Compound  Space group  Method  Result
NiCrCaP$_2$  I$\bar{4}$m2  r²SCAN  Curie temperature 751 K; mean field temperature 1150 K; Curie Weiss temperature 1150 K; magnon bandwidth 724 meV
AgPbMn2Cl8  P-1  r²SCAN  Curie temperature 149 K; mean field temperature 190 K; Curie Weiss temperature 190 K; magnon bandwidth 32 meV
CrSe$_3$O$_9$  Cc  r²SCAN  Curie temperature 12 K; mean field temperature 16 K; Curie Weiss temperature 16 K; magnon bandwidth 7.0 meV; spin wave stiffness 24 meV Å²; exchange stiffness 0.10 pJ/m
Mn$_2$Zn$_3$O$_7$  Cmc2$_1$  r2SCAN+U  Curie temperature 55 K; mean field temperature 68 K; Curie Weiss temperature 68 K; magnon bandwidth 20 meV; spin wave stiffness 47 meV Å²; exchange stiffness 0.99 pJ/m
CrMgK$_2$F$_6$  I4/mmm  r2SCAN+U  Curie temperature 1.2 K; mean field temperature 1.7 K; Curie Weiss temperature 1.7 K; magnon bandwidth 0.60 meV; spin wave stiffness 1.0 meV Å²; exchange stiffness 0.01 pJ/m
spinel Ni$_3$O$_4$  -  r²SCAN  Curie temperature 706 K; mean field temperature 875 K; Curie Weiss temperature -821 K; magnon bandwidth 291 meV
VCuCsCl$_6$  C2  r2SCAN+U+rVV10  Curie temperature 13 K; mean field temperature 84 K; Curie Weiss temperature -63 K; magnon bandwidth 43 meV
VTiF$_6$  Fm$\bar{3}$m  r2SCAN+U  Curie temperature 35 K; mean field temperature 43 K; Curie Weiss temperature 43 K; magnon bandwidth 14 meV; spin wave stiffness 72 meV Å²; exchange stiffness 0.72 pJ/m
IrRhSr$_2$O$_6$  C2/m  r²SCAN  Curie temperature 89 K; mean field temperature 213 K; Curie Weiss temperature 184 K; magnon bandwidth 320 meV
V$_2$TiNa$_2$Se$_6$  P$\bar{1}$  r²SCAN  Curie temperature 236 K; mean field temperature 562 K; Curie Weiss temperature 562 K; magnon bandwidth 254 meV; spin wave stiffness 205 meV Å²; exchange stiffness 1.3 pJ/m
Sc2Co2Al  Cmmm  r²SCAN  Curie temperature 523 K; mean field temperature 810 K; Curie Weiss temperature 810 K; magnon bandwidth 948 meV
Sn$_2$Pt$_9$Mo  P4/mmm  r²SCAN  Curie temperature 192 K; magnon bandwidth 155 meV
CoV$_{12}$  R$\bar{3}$m  r²SCAN  Curie temperature 283 K; mean field temperature 595 K; Curie Weiss temperature -590 K
SnScSr$_2$O$_6$  Fm$\bar{3}$m  r²SCAN  Curie temperature 130 K; mean field temperature 183 K; Curie Weiss temperature 183 K; magnon bandwidth 848 meV
Rb2VBr2Cl4  I4/mmm  r2SCAN+U+rVV10  Curie temperature 2.9 K; mean field temperature 3.8 K; Curie Weiss temperature 3.8 K; magnon bandwidth 4.2 meV; spin wave stiffness 15 meV Å²; exchange stiffness 0.02 pJ/m
V$_5$Sb$_4$  I4/m  r²SCAN  Curie temperature 1040 K; mean field temperature 1710 K; Curie Weiss temperature -782 K; magnon bandwidth 754 meV
AuPtF$_6$  C2/c  r²SCAN  Curie temperature 10 K; mean field temperature 15 K; Curie Weiss temperature 15 K; magnon bandwidth 15 meV; spin wave stiffness 28 meV Å²; exchange stiffness 0.09 pJ/m
MoAg$_3$I$_2$Br$_6$  C2/m  r²SCAN  Curie temperature 148 K; mean field temperature 199 K; Curie Weiss temperature 199 K; magnon bandwidth 161 meV
Ga$_2$Sc$_8$Si  C2/m  r²SCAN  Curie temperature 86 K; mean field temperature 184 K; Curie Weiss temperature 184 K; magnon bandwidth 159 meV
Al$_2$VTi$_3$  Cmmm  r²SCAN  Curie temperature 309 K; mean field temperature 397 K; Curie Weiss temperature 397 K; magnon bandwidth 377 meV
V(SO4)2  P1  r2SCAN+U  Curie temperature 11 K; mean field temperature 22 K; Curie Weiss temperature 20 K; magnon bandwidth 22 meV; spin wave stiffness 35 meV Å²; exchange stiffness 0.10 pJ/m
NbTlRbBr$_6$  C2/c  r2SCAN+rVV10  Curie temperature 18 K; mean field temperature 24 K; Curie Weiss temperature 24 K; magnon bandwidth 18 meV; spin wave stiffness 107 meV Å²; exchange stiffness 0.13 pJ/m